ordered Mg0.25Cd0.75Te (space group I-42m) | r2SCAN | elastic constant C33: 50.97 GPa | elastic constant C44: 19.59 GPa | Poisson's ratio (Hill average): 0.344 | longitudinal speed of sound in a polycrystal: 3.356 km/s | transverse speed of sound in a polycrystal: 1.638 km/s | elastic Debye temperature: 167.7 K
Au2MoTi5 (space group P-4m2) | PBEsol | elastic constant C33: 333.0 GPa | elastic constant C44: 68.27 GPa | Poisson's ratio (Hill average): 0.292 | longitudinal speed of sound in a polycrystal: 5.433 km/s | transverse speed of sound in a polycrystal: 2.945 km/s | elastic Debye temperature: 389.3 K
NiSrSi (space group P4/nmm) | PBEsol | elastic constant C33: 28.34 GPa | elastic constant C44: 21.10 GPa | Poisson's ratio (Hill average): 0.195 | longitudinal speed of sound in a polycrystal: 3.789 km/s | transverse speed of sound in a polycrystal: 2.333 km/s | elastic Debye temperature: 271.8 K
MgLu2SnO6 (space group R-3) | PBEsol | elastic constant C33: 164.5 GPa | elastic constant C44: 59.83 GPa | Poisson's ratio (Hill average): 0.267 | longitudinal speed of sound in a polycrystal: 5.130 km/s | transverse speed of sound in a polycrystal: 2.894 km/s | elastic Debye temperature: 413.4 K
2H-AlAuO2 | r2SCAN | elastic constant C33: 516.9 GPa | elastic constant C44: 34.98 GPa | Poisson's ratio (Hill average): 0.324 | longitudinal speed of sound in a polycrystal: 5.613 km/s | transverse speed of sound in a polycrystal: 2.866 km/s | elastic Debye temperature: 428.3 K
ZrFeNiSi2 (space group I-4m2) | optPBE-vdW | elastic constant C33: 294.2 GPa | elastic constant C44: 101.7 GPa | Poisson's ratio (Hill average): 0.265 | longitudinal speed of sound in a polycrystal: 6.947 km/s | transverse speed of sound in a polycrystal: 3.929 km/s | elastic Debye temperature: 541.4 K
BiCaPO6 (space group P312) | PBEsol | elastic constant C33: 124.0 GPa | elastic constant C44: 42.19 GPa | Poisson's ratio (Hill average): 0.294 | longitudinal speed of sound in a polycrystal: 5.681 km/s | transverse speed of sound in a polycrystal: 3.069 km/s | elastic Debye temperature: 441.4 K
BiLiCl6 (space group P312) | HSE06 | elastic constant C33: 30.90 GPa | elastic constant C44: 0.92 GPa | Poisson's ratio (Hill average): 0.371 | longitudinal speed of sound in a polycrystal: 2.275 km/s | transverse speed of sound in a polycrystal: 1.031 km/s | elastic Debye temperature: 116.4 K
RuMo3C2N2 (space group P-3m1) | PBEsol | elastic constant C33: 851.2 GPa | elastic constant C44: 253.2 GPa | Poisson's ratio (Hill average): 0.236 | longitudinal speed of sound in a polycrystal: 8.672 km/s | transverse speed of sound in a polycrystal: 5.100 km/s | elastic Debye temperature: 785.4 K
HfTiIr2Ag2Ga2 (space group P-4m2) | PBEsol | elastic constant C33: 195.8 GPa | elastic constant C44: 60.91 GPa | Poisson's ratio (Hill average): 0.428 | longitudinal speed of sound in a polycrystal: 4.136 km/s | transverse speed of sound in a polycrystal: 1.471 km/s | elastic Debye temperature: 199.0 K
Al2NbC2 (space group R-3m) | PBEsol | elastic constant C33: 308.0 GPa | elastic constant C44: 57.21 GPa | Poisson's ratio (Hill average): 0.251 | longitudinal speed of sound in a polycrystal: 8.078 km/s | transverse speed of sound in a polycrystal: 4.657 km/s | elastic Debye temperature: 677.1 K
In2WTi3 (space group P4/mmm) | PBEsol | elastic constant C33: 148.8 GPa | elastic constant C44: 84.74 GPa | Drude plasma energy (mean over directions): 2.429 eV | Drude plasma energy (in the basal plane): 2.709 eV | resistivity times mean free path, ρλ (mean over directions): 23.12 10⁻¹⁶ Ω m² | resistivity times mean free path, ρλ (in the basal plane): 21.46 10⁻¹⁶ Ω m²
BaLiSF (space group P4/nmm) | PBEsol | elastic constant C33: 61.63 GPa | elastic constant C44: 34.13 GPa | Poisson's ratio (Hill average): 0.257 | longitudinal speed of sound in a polycrystal: 4.548 km/s | transverse speed of sound in a polycrystal: 2.602 km/s | elastic Debye temperature: 321.2 K
Al2NiAgTi2 (space group P-6m2) | PBEsol | elastic constant C33: 174.6 GPa | elastic constant C44: 45.23 GPa | Drude plasma energy (mean over directions): 4.143 eV | Drude plasma energy (in the basal plane): 2.277 eV | Drude plasma energy (along c): 6.413 eV | resistivity times mean free path, ρλ (mean over directions): 9.964 10⁻¹⁶ Ω m²
AgBGeO4 (space group I-4) | PBEsol | elastic constant C33: 119.4 GPa | elastic constant C44: 45.26 GPa | Poisson's ratio (Hill average): 0.330 | longitudinal speed of sound in a polycrystal: 5.422 km/s | transverse speed of sound in a polycrystal: 2.732 km/s | elastic Debye temperature: 403.7 K
CuMgCa (space group I4mm) | PBEsol | elastic constant C33: 56.52 GPa | elastic constant C44: 27.19 GPa | Drude plasma energy (mean over directions): 5.323 eV | Drude plasma energy (in the basal plane): 5.482 eV | Drude plasma energy (along c): 4.990 eV | resistivity times mean free path, ρλ (mean over directions): 12.40 10⁻¹⁶ Ω m²
AlAuNiZr (space group P-3m1) | HSE06 | elastic constant C33: 259.9 GPa | elastic constant C44: 68.42 GPa | Poisson's ratio (Hill average): 0.296 | longitudinal speed of sound in a polycrystal: 5.136 km/s | transverse speed of sound in a polycrystal: 2.764 km/s | elastic Debye temperature: 361.4 K
CaPb2SbBr2Cl (space group P4/mmm) | PBEsol | elastic constant C33: 76.71 GPa | elastic constant C44: 8.58 GPa | Poisson's ratio (Hill average): 0.325 | longitudinal speed of sound in a polycrystal: 3.116 km/s | transverse speed of sound in a polycrystal: 1.586 km/s | elastic Debye temperature: 165.2 K
ordered Sr0.5Ca0.5F (space group R-3m) | LDA | elastic constant C33: 88.89 GPa | elastic constant C44: 23.26 GPa | Poisson's ratio (Hill average): 0.319 | longitudinal speed of sound in a polycrystal: 5.246 km/s | transverse speed of sound in a polycrystal: 2.707 km/s | elastic Debye temperature: 325.1 K
Rb4OCl2 (space group I4/mmm) | PBEsol | elastic constant C33: 34.48 GPa | elastic constant C44: 5.33 GPa | Poisson's ratio (Hill average): 0.293 | longitudinal speed of sound in a polycrystal: 2.965 km/s | transverse speed of sound in a polycrystal: 1.605 km/s | elastic Debye temperature: 165.0 K
HgPdHf4 (space group P4/mmm) | PBEsol | elastic constant C33: 149.3 GPa | elastic constant C44: 78.79 GPa | Poisson's ratio (Hill average): 0.336 | longitudinal speed of sound in a polycrystal: 3.760 km/s | transverse speed of sound in a polycrystal: 1.867 km/s | elastic Debye temperature: 230.1 K
BaPtSn2Si (space group I4mm) | PBEsol | elastic constant C33: 124.0 GPa | elastic constant C44: 46.89 GPa | highest zone-centre vibration of the computed cell: 328.4 cm⁻¹ | energy of mixing from BaPtSn3 and BaPtSi3 in the I4mm structure: 22.02 meV/atom | Poisson's ratio (Hill average): 0.274 | longitudinal speed of sound in a polycrystal: 3.982 km/s
InSc2LaN (space group P4/mmm) | PBEsol | elastic constant C33: 200.2 GPa | elastic constant C44: 44.49 GPa | Drude plasma energy (mean over directions): 2.861 eV | Drude plasma energy (in the basal plane): 2.810 eV | Drude plasma energy (along c): 2.960 eV | resistivity times mean free path, ρλ (mean over directions): 21.12 10⁻¹⁶ Ω m²
LuBaO6I (space group P312) | BLYP | elastic constant C33: 72.33 GPa | elastic constant C44: 27.48 GPa | Poisson's ratio (Hill average): 0.311 | longitudinal speed of sound in a polycrystal: 4.458 km/s | transverse speed of sound in a polycrystal: 2.335 km/s | elastic Debye temperature: 296.8 K
ordered Sr0.8Ca0.2O (space group I4/m) | HSE06 | elastic constant C33: 180.4 GPa | elastic constant C44: 60.33 GPa | Poisson's ratio (Hill average): 0.234 | longitudinal speed of sound in a polycrystal: 6.131 km/s | transverse speed of sound in a polycrystal: 3.615 km/s | elastic Debye temperature: 468.8 K
PdRuNb (space group P6_3/mmc) | PBEsol | elastic constant C33: 461.8 GPa | elastic constant C44: 70.81 GPa | Drude plasma energy (mean over directions): 4.353 eV | Drude plasma energy (in the basal plane): 4.051 eV | Drude plasma energy (along c): 4.901 eV | resistivity times mean free path, ρλ (mean over directions): 12.05 10⁻¹⁶ Ω m²
Pb3S2Se (space group I4/mmm) | PBEsol | elastic constant C33: 144.3 GPa | elastic constant C44: 18.48 GPa | Poisson's ratio (Hill average): 0.268 | longitudinal speed of sound in a polycrystal: 3.546 km/s | transverse speed of sound in a polycrystal: 1.998 km/s | elastic Debye temperature: 221.5 K
CuSr2LiO4 (space group P4/mmm) | PBEsol | elastic constant C33: 184.8 GPa | elastic constant C44: 49.52 GPa | Poisson's ratio (Hill average): 0.265 | longitudinal speed of sound in a polycrystal: 5.950 km/s | transverse speed of sound in a polycrystal: 3.364 km/s | elastic Debye temperature: 475.3 K
ordered Mg0.2Cd0.8O (space group I-4) | PBEsol | elastic constant C33: 121.9 GPa | elastic constant C44: 35.18 GPa | Poisson's ratio (Hill average): 0.409 | longitudinal speed of sound in a polycrystal: 4.724 km/s | transverse speed of sound in a polycrystal: 1.850 km/s | elastic Debye temperature: 252.3 K
Li2NaInCl6 (space group R3) | PBEsol | elastic constant C33: 44.61 GPa | elastic constant C44: 11.60 GPa | Poisson's ratio (Hill average): 0.304 | longitudinal speed of sound in a polycrystal: 3.900 km/s | transverse speed of sound in a polycrystal: 2.070 km/s | elastic Debye temperature: 247.0 K
NbRu4Zn2Ge (space group P4/mmm) | PBEsol | elastic constant C33: 340.8 GPa | elastic constant C44: 117.2 GPa | Poisson's ratio (Hill average): 0.317 | longitudinal speed of sound in a polycrystal: 5.929 km/s | transverse speed of sound in a polycrystal: 3.068 km/s | elastic Debye temperature: 427.1 K
TiTa2Si3C6 (space group P3m1) | HSE06 | elastic constant C33: 382.1 GPa | elastic constant C44: 54.12 GPa | Poisson's ratio (Hill average): 0.314 | longitudinal speed of sound in a polycrystal: 7.129 km/s | transverse speed of sound in a polycrystal: 3.710 km/s | elastic Debye temperature: 540.0 K